Calculated properties

r2SCAN+U gives CrHo2O5 (space group C2/c) a modulus of rigidity of 49 GPa and a tensile modulus of 123 GPa.